Calculated properties

Calculations on a H_i center in hexagonal GaN (charge 0, spin 1/2, about C3v symmetry, nucleus: Ga with 4 N at 1.95 to 1.98 Å and 1 H at 2.05 Å, 2.05 Å from the atom with the most spin, mean of 3 alike) with HSE (remark: this charge is never the stable one; the isotropic part lacks core polarization) yield an A_iso(⁶⁹Ga) of -80.0 MHz and a dipolar hyperfine coupling T(⁶⁹Ga) (A∥ = A_iso + 2T) of 3.68 MHz. Calculations on a vacancy of As in zinc-blende GaAs (space group F-43m) (charge 0, spin 1/2, about Cs symmetry, nucleus: Ga with 3 As at 2.48 to 2.49 Å, with the most spin) with PBEsol on HSE06 geometries (remark: this charge is never the stable one; the isotropic part lacks core polarization) yield an A_iso(⁶⁹Ga) of 1744 MHz and a dipolar hyperfine coupling T(⁶⁹Ga) (A∥ = A_iso + 2T) of 55.2 MHz. With r2SCAN on HSE06 geometries, we obtain for a H_i-V_Ga pair in ZnGaInO4 (space group P2/m) (Ga and Zn ordered in rows, charge -1, spin 1/2, about C1 symmetry, nucleus: Ga with 5 O at 1.86 to 2.18 Å, 1.89 Å from the atom with the most spin) (remark: this charge is never the stable one; the isotropic part lacks core polarization; in a test radical the isotropic part was over 25% off the all-electron value) an A_iso(⁶⁹Ga) of -83.8 MHz and a dipolar hyperfine coupling T(⁶⁹Ga) (A∥ = A_iso + 2T) of -0.96 MHz. With r2SCAN on HSE06 geometries, we obtain for a N_O-C_O pair in monoclinic Ga2O3 (charge 0, spin 1/2, on the O site with 3 Ga at a mean 1.87 Å and the O site with 3 Ga at a mean 1.87 Å, about Cs symmetry, nucleus: Ga with 3 O at 1.83 to 1.84 Å and 1 N at 1.97 Å, 2.75 Å from the atom with the most spin, mean of 2 alike) (remark: this charge is never the stable one; the isotropic part lacks core polarization; in a test radical the isotropic part was over 25% off the all-electron value) an A_iso(⁶⁹Ga) of 189 MHz and a dipolar hyperfine coupling T(⁶⁹Ga) (A∥ = A_iso + 2T) of 11.8 MHz. Calculations on Ga on Al's site in α-Al2O3 (space group R-3c) (charge +1, spin 1/2, about C1 symmetry, nucleus: Ga with 5 O at 1.83 to 2.04 Å, part of the defect, 2.4 Å from the atom with the most spin) with HSE (remark: the isotropic part lacks core polarization) yield an A_iso(⁶⁹Ga) of -55.4 MHz and a dipolar hyperfine coupling T(⁶⁹Ga) (A∥ = A_iso + 2T) of 1.47 MHz.